First-principles data

| Formula | Space group | Method | 3d orbital population per Mn atom (occupied states) | Mn 3d-band center vs. EF (occupied states) [eV] | 2p orbital population per O atom (occupied states) | O 2p-band center vs. EF (occupied states) [eV] | 2p orbital population per F atom (occupied states) | F 2p-band center vs. EF (occupied states) [eV] |
|---|---|---|---|---|---|---|---|---|
| triclinic Mn3OF5 | P1 | r2SCAN+U | 5.0 | -3.33 | 5.1 | -3.59 | 5.7 | -5.62 |